DFT results

Hf₂V₂SiGe (space group Cmcm, #63); DFT (r2SCAN); average distance from Si to its 9 nearest neighbors 2.656 Å
Pd₂Co₂Ni₂Si₃ (space group Amm2, #38); DFT (r2SCAN); average distance from Si to its 9 nearest neighbors 2.406 Å
Sc₂Nb₂Fe₂SiGe₃ (space group Cm, #8); DFT (r2SCAN); average distance from Si to its 9 nearest neighbors 2.545 Å; average distance from Ge to its 9 nearest neighbors 2.688 Å